Simulation summary

Within ωB97M-V//ωB97X-D3(BJ), gaseous GaCl(StBu) (name: (tert-butanethiolato)chlorogallium) (remark: not checked against measurements) is found to have an EA_ad of 2.62 eV.
Within B2GP-PLYP-D3(BJ)//ωB97X-D3(BJ), gaseous GeMe(OMe)3 (name: trimethoxy(methyl)germane) (remark: not checked against measurements; the ion is at best metastable) is found to have an EA_ad of -0.49 eV and an anion VDE of 1.63 eV.
gaseous HfEt(NMe2)3 (name: tris(dimethylamido)(ethyl)hafnium) was studied in B2GP-PLYP-D3(BJ)//ωB97X-D3(BJ) (remark: not checked against measurements; the ion is at best metastable), where its EA_ad equals -0.70 eV and its anion VDE equals 0.30 eV.
Within ωB97M-V//ωB97X-D3(BJ), gaseous Al(OAc)3 (name: tris(acetato)aluminium) (remark: not checked against measurements; the ion is at best metastable) is found to have an adiabatic EA (anion rearranges during geometry optimization) of -0.59 eV and a vertical detachment energy (VDE) of the structurally rearranged anion of 2.15 eV.
gaseous CH2ClCH2Cl (name: 1,2-dichloroethane) was studied in B2GP-PLYP-D3(BJ)//ωB97X-D3(BJ) (remark: not checked against measurements), where its adiabatic electron affinity (optimised anion fragmented but still loosely held together) equals 0.54 eV and its vertical detachment energy (VDE) of the anion as a loosely bound fragment complex equals 3.49 eV.
Within r²SCAN-D4//ωB97X-D3(BJ), gaseous Ti(NH2)(NMe2)2 (name: amidobis(dimethylamido)titanium) (remark: not checked against measurements; a ground state's spin is unsure; the ion is at best metastable) is found to have an EA_ad of -0.05 eV and an anion VDE of 0.43 eV.
gaseous Si(iBu)Cl3 (name: trichloro(isobutyl)silane) was studied in r²SCAN-D4//ωB97X-D3(BJ) (remark: this method's mean absolute error is over its lab check's limit), where its EA_ad equals 0.49 eV.
Within B2GP-PLYP-D3(BJ)//ωB97X-D3(BJ), gaseous ZrFCl (name: chlorofluorozirconium) (remark: not checked against measurements; a ground state's spin is unsure) is found to have an EA_ad of 1.30 eV and an anion VDE of 1.37 eV.
Within r²SCAN-D4//ωB97X-D3(BJ), gaseous Ta(NH2)3 (name: triamidotantalum) (remark: not checked against measurements; more diffuse functions might bind the anion more; the ion is at best metastable) is found to have an EA_ad of 0.05 eV and an anion VDE of 0.04 eV.
Within ωB97M-V//ωB97X-D3(BJ), gaseous CH3OCHCH2OCH3 (remark: not checked against measurements) is found to have an adiabatic electron affinity (optimised anion fragmented but still loosely held together) of 1.28 eV.
Within CCSD(T)//ωB97X-D3(BJ), gaseous WBr2 (name: tungsten dibromide) (remark: not checked against measurements; a ground state's spin is unsure) is found to have an EA_ad of 2.09 eV and an anion VDE of 2.24 eV.
Within ωB97M-V//ωB97X-D3(BJ), gaseous GaMe2(iPr) (name: isopropyldimethylgallium) (remark: not checked against measurements; the ion is at best metastable) is found to have an EA_ad of -0.07 eV and an anion VDE of 0.68 eV.
gaseous IrOBr (name: bromooxoiridium) was studied in r²SCAN-D4//ωB97X-D3(BJ) (remark: not checked against measurements; a ground state's spin is unsure), where its EA_ad equals 2.61 eV and its anion VDE equals 2.63 eV.
gaseous SeH(SiMe3) (name: hydrido(trimethylsilyl)selenium) was studied in r²SCAN-D4//ωB97X-D3(BJ) (remark: not checked against measurements; the ion is at best metastable), where its adiabatic electron affinity (optimised anion fragmented but still loosely held together) equals -0.36 eV and its vertical detachment energy (VDE) of the anion as a loosely bound fragment complex equals 1.76 eV.
gaseous ZrCl3(OMe2) (name: trichloro(dimethyl ether)zirconium) was studied in ωB97M-V//ωB97X-D3(BJ) (remark: not checked against measurements; a ground state's spin is unsure; spin-contaminated), where its EA_ad equals 0.79 eV.
Within B2GP-PLYP-D3(BJ)//ωB97X-D3(BJ), gaseous dmamp (name: 1-dimethylamino-2-methyl-2-propoxyl radical) is found to have an EA_ad of 2.03 eV.